First-principles data

## Mg₇Mo₂O₁₀ (C2/m, No. 12)
r2SCAN+U results
shear elastic modulus: 72 GPa
Young's modulus of elasticity: 184 GPa

## Li₃FeN₂ (lithium iron nitride) (Ibam, No. 72), double counting: following, bands: r2scan, kelvin: 600
r2SCAN+DMFT at 600 K results
percentage of magnetic-ion-derived states at the poorer edge of the DMFT gap E_g, reported as 0 if E_g is zero or set by a wide band: 0.00 %

## SrCaSi₂F₁₂ (R-3m, No. 166)
DFT-r2SCAN results
magnetization M: 0.0 μB/atom

## CuMnFeO₄ (P4₁22, No. 91)
DFT-r2SCAN results
largest local moment: 3.58 Bohr magnetons
magnetization: 0.00 T
ferromagnetic stabilization energy relative to the lowest competing magnetic order: -199 meV per magnetic atom

## CrTiN₂ (R-3m, No. 166)
DFT-PBEsol results
shear elastic modulus: 190 GPa
Young's modulus of elasticity: 469 GPa

## Nb₆Mn₆BeSi₃As₂ (P-6, No. 174)
DFT-r2SCAN results
largest local moment: 3.09 Bohr magnetons
magnetization: 0.00 T
abs((N_↑ − N_↓)/(N_↑ + N_↓)) at E_F: 0.00 %
ferromagnetic stabilization energy relative to the lowest competing magnetic order: -61 meV per magnetic atom

## CaLaMgTaO₆ (P2₁, No. 4)
evGW0 results
computed band gap: 7.4 eV

## TiSi₂O₅ (P1, No. 1)
r2SCAN+U results
magnetization M: 0.1 μB/atom

## Mn₂VS₃ (P-6m2, No. 187)
r2SCAN+rVV10 results
average volume per atom: 17 Å³/atom

## BaLaNbVO6 (R-3)
DFT-HSE06 results
largest local moment: 2.08 Bohr magnetons
magnetization: 0.00 T
ferromagnetic stabilization energy relative to the lowest competing magnetic order: -32 meV per magnetic atom

## Zn2SiO4 (Fd-3m)
DFT-HSE06 results
computed band gap: 4.6 eV
lab value: Zn2SiO4 (willemite, R-3): band gap = 5.4 eV

## Nd₂MnTiO₆ (P2₁/c, No. 14)
DFT-r2SCAN results
average volume per atom: 12 Å³/atom

## Ti₃Cu₃Sb₄ (P-3m1, No. 164)
r2SCAN+rVV10 results
D_calc: 7.00 g/cm^3
E_compound − E_competing phases: 24 meV per atom
E_coh per atom: 4.18 eV atom⁻¹
electronic DOS g(E_F): 0.44 per eV per atom

## LuTi3Nb2Mn12 (Cm)
DFT-r2SCAN results
shear elastic modulus: 77 GPa
Young's modulus of elasticity: 171 GPa

## TiNb2O4 (P1)
r2SCAN+U results
formation energy: -2.7 eV atom⁻¹

## TaMoCrC (P2₁/c, No. 14)
DFT-r2SCAN results
formation energy: 0.0 eV atom⁻¹

## 4H-AlN (P63mc)
r2SCAN, under hydrostatic pressure results
bulk modulus from hydrostatic compression: 211 GPa

## Be4MnO5 (P21)
r2SCAN+U results
average volume per atom: 8 Å³/atom

## Rb2BaTe2O8 (R-3m)
DFT-r2SCAN results
average volume per atom: 19 Å³/atom

## AgPt₂O₂ (Imma, No. 74)
DFT-r2SCAN results
magnetization M: 0.0 μB/atom

## U₄Co₄ZnAl (P4/m, No. 83)
DFT-r2SCAN results
remark: the magnetic order is undecided
magnetization M: 0.7 μB/atom

## Sr₂La₂Mn₃AlSi₄B₁₂ (C2, No. 5)
DFT-r2SCAN results
average volume per atom: 14 Å³/atom

## CrFeAl₁₀ (P312, No. 149)
DFT-r2SCAN results
bulk modulus B: 90 GPa

## TiNb₂O₅ (P-1, No. 2)
r2SCAN+U results
remark: the magnetic order is undecided
magnetization M: 0.1 μB/atom